DFT results

## adsorbed MoI on Si-terminated Mo3Si(110)
RPBE//rev-vdW-DF2 results
remark: the same calculation in rev-vdW-DF2 missed its lab check
formation energy (against Mo(s), HI(g) and H2(g)): -0.79 eV

## Cl_O defect in a-In-Zn-O (In/Zn = 1/1), replacing O that was bonded to In at 2.10, 2.14, 2.17 and 2.18 Å, Fermi energy at the conduction band edge, with respect to ½Cl2 and ½O2
HISS results
remark: a learned potential made the glass; not checked against measurements; one site in one model
formation energy (charge +1): 2.14 eV

## self-trapped holes (peroxide, charge state +2) in amorphous In-Ga-O (In:Ga = 1:2), on atoms up to a few Å from an O site at the VB top, whose original bonds to Ga measured 1.84, 1.88 and 1.96 Å, Fermi level at the CB bottom, compared with the defect-free film
HSE06 hybrid DFT results
remark: a learned potential made the glass; not checked against measurements, and a related check on crystals missed; one site in one model
formation energy (charge +2): 3.95 eV

## W(110) with adsorbed W(CH3)Cl4
r2SCAN+rVV10//rev-vdW-DF2 results
remark: the same calculation in rev-vdW-DF2 missed its lab check
formation energy (against W(s), CH4(g), HCl(g) and H2(g)): -5.35 eV